Task: estimate the r2SCAN + SOC result for InRuO$_{4}$ (space group P2/c).
Answer: local orbital moment on Ru with [1 0 −0.46] as the spin quantisation axis -0.015 μ_B and Ru orbital moment for magnetization along the b axis -0.019 μ_B

Q: What does r²SCAN give for Au-197 Moessbauer spectrometry of Sc$_{4}$AuSiN (space group Cmcm)?
A: The Au quadrupole splitting is 5.39 mm/s, the electric field gradient V$_{zz}$ at Au is 50.4 ×10²¹ V/m² and the electric field gradient asymmetry η at the gold nucleus is 0.22.

Task: estimate the r²SCAN result for Mo$_{3}$S$_{4}$ (space group P$\bar{1}$).
Answer: Weiss temperature θ$_{W}$ 6.9 K

Q: What does r²SCAN give for Ca2MnO4 (space group Cmce)?
A: The antiferromagnetic transition temperature is 74 K, the molecular-field ordering temperature is 172 K, the Weiss temperature θ$_{W}$ is -204 K, the magnon bandwidth is 32 meV, the maximum spin wave speed c$_{max}$ is 13 km/s and the velocity of the slowest spin waves is 0.72 km/s.
When Ca2MnO4 (K2NiF4 type) is measured, the Néel temperature is 114 K.

Q: What does r²SCAN give for a-Co$_{69}$Zr$_{16}$B$_{15}$ (remark: a learned potential made the glass; the density missed its lab check)?
A: The mean coordination by solid-angle shells is 12.055 and the mean bond length by solid-angle shells is 2.545 Å.

Task: estimate the r2SCAN + SOC result for Mn$_{2}$FeCuN (space group P4/mmm).
Answer: orbital moment of Mn for c-axis magnetisation 0.006 μ_B, orbital moment of Fe for c-axis magnetisation 0.053 μ_B, orbital moment of N for c-axis magnetisation -0.002 μ_B, orbital moment per Mn atom (M ∥ a) 0.012 μ_B and orbital moment per Fe atom (M ∥ a) 0.052 μ_B

Task: estimate the r2SCAN + SOC result for holes in Sr2CaSe3 (space group P-3m1).
Answer: Seebeck coefficient S at room temperature and doping concentration 1e+21 cm⁻³ 35 uV/K

Task: estimate the r2SCAN + SOC result for CaCo (space group R$\bar{3}$m).
Answer: orbital moment of Ca for c-axis magnetisation 0.000 μ_B, orbital moment of Co for c-axis magnetisation 0.054 μ_B and orbital moment per Ca atom (M ∥ a) -0.002 μ_B

Q: What does r²SCAN give for the 197Au Mössbauer spectrum of Cu2AuAsS4 (space group I-42m)?
A: The Au quadrupole splitting is 1.32 mm/s, the electric field gradient V$_{zz}$ at Au is 12.5 ×10²¹ V/m² and the electric field gradient asymmetry η at the gold nucleus is 0.00.

Q: What does r2SCAN + SOC give for Co$_{2}$PdPt$_{3}$ (space group P4/mmm)?
A: The orbital moment of Co for c-axis magnetisation is 0.097 μ_B, the orbital moment of Pd for c-axis magnetisation is 0.023 μ_B, the orbital moment per Co atom (M ∥ a) is 0.062 μ_B and the orbital moment per Pd atom (M ∥ a) is -0.006 μ_B.

Q: What does r2SCAN+rVV10 with HSE06 band edges give for the tetragonal BiOF (001)/half-Heusler TmNiSb (110) heterojunction (remark: 4f levels left out; this method missed its lab check)?
A: The conduction band step from TmNiSb to BiOF is 0.65 eV.

Task: estimate the r²SCAN result for Y$_{2}$ScPt$_{2}$ (space group P4/mbm).
Answer: electric field gradient V$_{zz}$ at Pt -12.0 ×10²¹ V/m² and electric field gradient asymmetry η at the platinum nucleus 0.17

Task: estimate the r²SCAN result for Sc$_{2}$Zr$_{8}$O$_{19}$ (space group P$\bar{4}$m2).
Answer: hole Fröhlich coupling constant 5.66

Q: What does r2SCAN+rVV10 give for TaN (10$\bar{1}$0) [P$\bar{6}$2m] on trigonal SnSe$_{2}$ (0001) (remark: this method failed a lab check: work of separation)?
A: The separation work is 2.24 J/m².

Q: What does HSE06 + SOC give for the In$_{0.25}$Al$_{0.625}$Ga$_{0.125}$N/GaN heterojunction (substrate: ZnO(0001)) (remark: this method failed a lab check: barrier for holes)?
A: The valence band step from GaN to In$_{0.25}$Al$_{0.625}$Ga$_{0.125}$N is -0.301 eV.

Task: estimate the r2SCAN + SOC result for SrCrN$_{2}$ (space group P2$_{1}$/c).
Answer: local orbital moment on Cr with [1 0 −0.84] as the spin quantisation axis -0.018 μ_B and local orbital moment on Cr with [0.86 0 1] as the spin quantisation axis -0.014 μ_B

Q: What does r2SCAN + SOC give for BaAgSF (space group P4/nmm)?
A: The intrinsic conductivity per unit relaxation time (σ/τ) at T = 900 K is 5.7e-05 ×10¹⁸ per Ω m s.

Task: estimate the HSE result for Ca$_{2}$BiZrO$_{6}$ (space group R3).
Answer: computed band gap 1.05 eV

Task: estimate the r²SCAN result for Ag$_{2}$AuBi (space group P4/mmm).
Answer: electric field gradient V$_{zz}$ at Au -2.75 ×10²¹ V/m², electric field gradient asymmetry η at the gold nucleus 0.00, magnitude of e²qQ/h at the Au site 36.4 MHz and max. NQR freq. (Au) 18.2 MHz

Task: estimate the r2SCAN with HSE06 band edges result for Sb$_{Ge}$ in gamma-Ca$_{2}$GeO$_{4}$ (in the growth regime where the defect forms most readily).
Answer: ΔH$_{f}$ (E$_{F}$ = E$_{VBM}$ + E$_{g}$/2) 0.59 eV

Q: What does r2SCAN+rVV10 give for Au-197 Moessbauer spectrometry of Sr$_{4}$AuGa (space group P4/mmm)?
A: The Au quadrupole splitting is -0.15 mm/s, the electric field gradient V$_{zz}$ at Au is -1.44 ×10²¹ V/m² and the electric field gradient asymmetry η at the gold nucleus is 0.00.

Task: estimate the r²SCAN result for Ir-193 Moessbauer spectrometry of BaIrSi (space group Cmce).
Answer: Ir quadrupole splitting 4.92 mm/s, electric field gradient V$_{zz}$ at Ir 29.5 ×10²¹ V/m² and electric field gradient asymmetry η at the iridium nucleus 0.71

Task: estimate the r2SCAN+U result for AgFeO$_{4}$ (space group P$\bar{1}$).
Answer: electric field gradient asymmetry η at the silver nucleus 0.61 and electric field gradient asymmetry η at the iron nucleus 0.47

Task: estimate the r²SCAN result for VCo$_{5}$ (space group Cmmm).
Answer: Weiss temperature θ$_{W}$ 591 K, magnon stiffness constant D 771 meV Å² and A$_{ex}$ 30 pJ/m